Within r2SCAN+rVV10, Y6InSe5 [C2/m] is found to have a DOS-weighted average of E − EF over occupied Se 4p states of -5.05 eV.
NaTl3W2O8 [P-3m1, trigonal] was studied in r²SCAN, where its r2SCAN band gap without spin-orbit coupling equals 3.86 eV.
Within r²SCAN, RbKF3 [Imma, orthorhombic] is found to have an average volume per atom of 21.4 A^3/atom.
BaSr5Au6 [Cmmm, orthorhombic] was studied in r²SCAN, where its CIELAB lightness equals 72, its CIE 1976 a* coordinate equals 1, its CIE b* equals 36 and its chroma (C*ab) equals 36.